DFT results

[RPBE//rev-vdW-DF2] step MoO₂Br₂* + B* → MoO₂Br* + BBr* on Mo(321) with a preadsorbed B coverage of 16.2 nm⁻², in-plane cell area 1.11 nm² (remark: it may split as it lands; the search may have missed a lower arrangement of the layer): activation energy E_a (reference: reactants adsorbed separately) = 1.02 eV
[r²SCAN+rVV10//rev-vdW-DF2] surface reaction H₂O* + I* ⟶ HI* + OH* on the Co/Si-terminated CoSi₂(110) slab (remark: the same calculation in rev-vdW-DF2 missed its lab check): activation energy E_a (reference: reactants adsorbed separately) = 0.76 eV
[r²SCAN+rVV10//rev-vdW-DF2] surface step Si₃H₈* + Cl* → SiH₃SiH₂SiH₂* + HCl* on Si-terminated tetragonal MoSi₂(112) with 8.1 Cl per nm² already adsorbed, in-plane cell area 1.24 nm² (remark: the same calculation in rev-vdW-DF2 missed its lab check on clean surfaces' barriers; the surface itself rearranges; the layer has a lower arrangement that the search missed; the barrier may be too high, as the path starts above the reactants' lowest state; the layer rearranges into a higher form than its reference, and a lower one may exist; may include a further rebuilding of the surface): activation energy E_a (reference: reactants adsorbed separately) = 2.05 eV
[rev-vdW-DF2] Zn(C₂H₅)* + PtF₆* → Zn(C₂H₅)F* + PtF₅* on Pt(111) (remark: this method missed its lab check; the path may rise further; a lower minimum lies just before the saddle; only an estimate, as no saddle converged; further bonds break past the saddle; the top lies below the separated reactants or products): activation energy E_a (reference: reactants adsorbed separately) = -0.28 eV
[r²SCAN+rVV10//rev-vdW-DF2] the reaction Al(CH3)2Cl2* + Cu* → Al(CH3)Cl2* + Cu(CH3)* on Al/Cu-terminated θ-CuAl2(101) (remark: the same calculation in rev-vdW-DF2 missed its lab check; a lower path, on which other bonds change too, may exist): activation energy E_a (reference: reactants adsorbed separately) = 1.30 eV
[optB88-vdW//rev-vdW-DF2] AlI₂* + CuCl* → AlClI₂* + Cu* step on the (001) facet of the η2 phase of CuAl with Al/Cu termination, Miller indices referred to axes b < c < a (remark: the same calculation in rev-vdW-DF2 missed its lab check): activation energy E_a (reference: reactants adsorbed separately) = 0.38 eV
[optB88-vdW//rev-vdW-DF2] CH₂CHCH + O → CHCHCH + OH reaction with all species adsorbed on Ir(100) (remark: the same calculation in rev-vdW-DF2 missed its lab check): activation energy E_a (reference: reactants adsorbed separately) = 1.04 eV
[r²SCAN+rVV10//rev-vdW-DF2] the reaction ZrBr4* + Si* → ZrBr3* + SiBr* on Si-terminated ZrSi2(021) (axes c < a < b) (remark: the same calculation in rev-vdW-DF2 missed its lab check; the saddle has no imaginary mode on a rigid slab): activation energy E_a (reference: reactants adsorbed separately) = 0.35 eV
[rev-vdW-DF2] reaction Ru(acac)2(CO)2* + O* → Ru(CH3C(O)CHC(CH2)O)(acac)(CO)2* + OH* on Ru(10-15) precovered with 5.9 O per nm², 1.69 nm² cell, acac: acetylacetonate (remark: this method missed its lab check on clean surfaces' barriers; the layer rearranges into a higher form than its reference, and a lower one may exist; the search may have missed a lower arrangement of the layer): activation energy E_a (reference: reactants adsorbed separately) = 1.54 eV
[RPBE//rev-vdW-DF2] Al(CH₃)₂Cl + NiCl₂ → Al(CH₃)₂Cl₂ + NiCl reaction with all species adsorbed on Al-terminated NiAl(100) (remark: only an estimate, as no saddle converged; further bonds break past the saddle): activation energy E_a (reference: reactants adsorbed separately) = 0.44 eV
[RPBE//rev-vdW-DF2] reaction Rh(Me-amd)(CO)2* + O* → Rh(Me-amd)(CO)* + CO2* on Rh(111) precovered with 10.2 O per nm², 1.57 nm² cell, Me-amd: N,N'-dimethylacetamidinate (remark: the barrier may be too high, as the path starts above the reactants' lowest state; the barrier may be too low, as DFT didn't follow the whole path; a lower path may have been missed; DFT didn't follow the whole path): activation energy E_a (reference: reactants adsorbed separately) = 1.12 eV
[rev-vdW-DF2] surface reaction Al(N(CH₃)₂)3(ads) + RuCl₂(CO)₃(ads) → Al(N(CH₃)₂)3Cl(ads) + RuCl(CO)₃(ads) on Al/Ru-terminated RuAl(110) (remark: this method missed its lab check; the saddle is only one stage's, and another may be higher; a much lower path may exist; DFT didn't follow the whole path): activation energy E_a (reference: reactants adsorbed separately) = 3.08 eV